Crystal, Case, Theory, Remark, Result
a-SiO2 slab carrying 1.4 free OH per nm² of surface, "etch step (*O)3Si(OH) + HF(g) + HF(g) → (*O)3SiF + HF(g) + H2O(g) (HF replacing OH, with a second HF as the proton's relay), surface Si with pre-reaction bonds to O of 1.62, 1.64, 1.64 and 1.66 Å, of which the 1.62 Å one breaks, lateral cell area 1.45 nm²", HSE06-D3(BJ)//r²SCAN+rVV10 with a ωB97M-V cluster correction, "r2SCAN+rVV10 missed its lab check on barriers; one patch of a glass that a learned potential made; one site of one small amorphous model; other bonds change too; the surface is metastable, as it has a lower form", reaction barrier measured from the adsorbed initial state 1.04 eV
β-Si3N4(0001) with 6.0 × 10¹⁴ NH2/cm² and 6.0 × 10¹⁴ NH/cm², "etch step (*N)2(*NH)Ti(NH2) + HF(g) → (*N)2(*NH)TiF + NH3(g) (HF replacing NH2; Ti in place of the reacting Si atom), supercell cross-section 1.50 nm²", HSE06-D3(BJ)//r²SCAN+rVV10 with a CCSD(T) cluster correction, r2SCAN+rVV10 missed its lab check on barriers; a higher saddle may lie on the way; the saddle covers only a later part of the step, "activation energy relative to the start of the reaction path 0.05 eV; ΔETS vs. isolated reactants -1.23 eV; max(E_later − E_earlier) over all pairs of states on the reaction pathway, desorption included 0.22 eV"
(2×1) phase of Cl-covered Ge(001), "reaction GeCl2(g) + Cl* → GeCl3* (insertion in a surface bond) at a surface Ge atom, periodic surface cell, 2.56 nm²", ωB97M-V//r²SCAN+rVV10, not checked against measurements, activation energy with respect to the adsorbed reactant 0.74 eV; energy of the transition state above the separated reactants 0.39 eV; reverse reaction barrier 1.20 eV; energetic span of the reaction path (largest rise from any state to a later one) 0.74 eV
H-terminated Si(100)-(2×1) (one H per dimer atom), "etch step (*Si)2(*SiH)SiI + I2(g) → (*Si)(*SiH)SiI2 + *SiI (I2 breaking the Si-Si back bond), supercell cross-section 1.18 nm²", HSE06-D3(BJ)//r²SCAN+rVV10, r2SCAN+rVV10 missed its lab check on barriers; a lower path may exist, reaction barrier measured from the adsorbed initial state 1.60 eV; ΔETS vs. isolated reactants 1.01 eV; activation energy of the reverse reaction 0.76 eV; overall Ea (max. rise from any state to a later state) 1.60 eV